First-principles data

We ran r2SCAN+rVV10 on BaAu2Zn2 (P4/nmm) and found that its atomic volume is 22.2 A^3/atom.